Calculated properties

| Crystal | Symmetry | Case | Functional | Result | observed |
|---|---|---|---|---|---|
| Ca8NbMo7O32 | P-4 | - | r²SCAN+U | calculated density 4.27 g cm⁻³; energy relative to competing phases 30 meV atom⁻¹; density of states at the Fermi level 0.21 per eV per atom | - |
| InGeSiAs | Cc, monoclinic | - | DFT-r2SCAN | calculated density 4.92 g cm⁻³; energy relative to competing phases 102 meV atom⁻¹; cohesive energy of the solid 3.54 eV per atom | - |
| hafnium molybdate | P4/nnc, tetragonal | - | DFT-r2SCAN | calculated density 5.06 g cm⁻³; energy relative to competing phases 21 meV atom⁻¹; cohesive energy of the solid 6.20 eV per atom | - |
| Na3Ga3SiSe8 | P4/nbm, tetragonal | - | r²SCAN+rVV10 | calculated density 4.29 g cm⁻³; cohesive energy of the solid 3.51 eV per atom | - |
| Hf2Ti9AsO24 | P2, monoclinic | - | DFT-r2SCAN | calculated density 5.44 g cm⁻³; energy relative to competing phases 46 meV atom⁻¹; cohesive energy of the solid 6.69 eV per atom | - |
| WO2F | P4/mmm | - | DFT-r2SCAN | calculated density 6.78 g cm⁻³; energy relative to competing phases 115 meV atom⁻¹; cohesive energy of the solid 5.97 eV per atom; density of states at the Fermi level 0.34 per eV per atom | - |
| LaNb2O6 (lanthanum niobium oxide) | C2/m, monoclinic | - | DFT-r2SCAN | calculated density 5.45 g cm⁻³; energy relative to competing phases 70 meV atom⁻¹; cohesive energy of the solid 6.90 eV per atom; density of states at the Fermi level 0.08 per eV per atom | - |
| BaCoN (barium cobalt nitride) | Pnma, orthorhombic | - | DFT-r2SCAN | calculated density 5.62 g cm⁻³; energy relative to competing phases -71 meV atom⁻¹; cohesive energy of the solid 4.40 eV per atom | - |
| Hf12Be4PbSi8Te4 | C2/m | - | r²SCAN+rVV10 | calculated density 9.55 g cm⁻³; energy relative to competing phases 41 meV atom⁻¹; cohesive energy of the solid 5.83 eV per atom; density of states at the Fermi level 0.30 per eV per atom | - |
| intermetallic ZrZn3Al2 | P4/mmm, tetragonal | - | DFT-r2SCAN | calculated density 5.93 g cm⁻³; energy relative to competing phases 37 meV atom⁻¹; cohesive energy of the solid 3.19 eV per atom; density of states at the Fermi level 0.26 per eV per atom | - |
| NaLu4Si8PON16 | P1, triclinic | - | DFT-r2SCAN | calculated density 5.45 g cm⁻³; cohesive energy of the solid 5.96 eV per atom | - |
| ThSnNTe2 | P4/nmm, tetragonal | - | r²SCAN+rVV10 | calculated density 7.86 g cm⁻³; cohesive energy of the solid 4.85 eV per atom; density of states at the Fermi level 0.282 per eV per atom | - |
| Hf24ZrSi7O64 | P-42m, tetragonal | - | DFT-r2SCAN | calculated density 9.12 g cm⁻³; energy relative to competing phases 65 meV atom⁻¹; cohesive energy of the solid 7.49 eV per atom | - |
| intermetallic Ti3Cu2CdGa6 | P4/mmm, tetragonal | - | vdW-DF-cx | calculated density 7.43 g cm⁻³; energy relative to competing phases 32 meV atom⁻¹; density of states at the Fermi level 0.40 per eV per atom | - |
| GdRhTiO5 | Pbam | - | r²SCAN+U | calculated density 6.79 g cm⁻³; energy relative to competing phases -1 meV atom⁻¹ | - |
| SrV2F12 (strontium vanadium fluoride) | C2/c, monoclinic | without spin polarization | r²SCAN+U+rVV10 | calculated density 3.53 g cm⁻³ | - |
| Pd3PtAs8 | P21 | - | r²SCAN+rVV10 | calculated density 8.42 g cm⁻³; energy relative to competing phases 16 meV atom⁻¹; cohesive energy of the solid 4.07 eV per atom; density of states at the Fermi level 0.05 per eV per atom | - |
| Y2TeSe | R-3m, rhombohedral | - | r²SCAN+rVV10 | calculated density 6.07 g cm⁻³; energy relative to competing phases 41 meV atom⁻¹; cohesive energy of the solid 5.28 eV per atom; density of states at the Fermi level 0.37 per eV per atom | - |
| La3CO2 | P-3m1, trigonal | - | DFT-r2SCAN | calculated density 6.83 g cm⁻³; energy relative to competing phases 37 meV atom⁻¹; cohesive energy of the solid 6.31 eV per atom; density of states at the Fermi level 0.24 per eV per atom | - |
| CuMo2O6 | P-1 | - | DFT-r2SCAN | calculated density 4.59 g cm⁻³; energy relative to competing phases 62 meV atom⁻¹; cohesive energy of the solid 5.36 eV per atom; density of states at the Fermi level 0.17 per eV per atom | - |
| Sc2AsP | R-3m, rhombohedral | - | DFT-r2SCAN | calculated density 4.14 g cm⁻³; energy relative to competing phases 3 meV atom⁻¹; cohesive energy of the solid 5.22 eV per atom; density of states at the Fermi level 0.11 per eV per atom | - |
| Cu2CdSiS4 | P21/m, monoclinic | - | r²SCAN+rVV10 | calculated density 4.27 g cm⁻³; energy relative to competing phases 57 meV atom⁻¹; cohesive energy of the solid 3.92 eV per atom | Cu2CdSiS4 (orthorhombic, Pmn21): density = 4.27 g/cm³ (X-ray density) |
| Co5Ni7ZnSi12 (cobalt nickel zinc silicide) | Pmm2, orthorhombic | - | DFT-r2SCAN | calculated density 6.12 g cm⁻³; energy relative to competing phases 141 meV atom⁻¹; cohesive energy of the solid 4.87 eV per atom; density of states at the Fermi level 0.31 per eV per atom | - |
| Sc3Zr4MoN8 (scandium zirconium molybdenum nitride) | I4/mmm, tetragonal | - | DFT-r2SCAN | calculated density 6.38 g cm⁻³; cohesive energy of the solid 6.79 eV per atom; density of states at the Fermi level 0.226 per eV per atom | - |